bare Co(0001), ordered monolayer of the alcohol C4H10O (R-OH → RO* + ½ H2, R = butyl), 4.76 molecules per nm², 1 per cell by optB88-vdW on rev-vdW-DF2 geometries (remark: not checked against measurements; uncertain by about 0.2 μB) → FM slab spin moment difference, coated minus uncoated -0.1 μB per molecule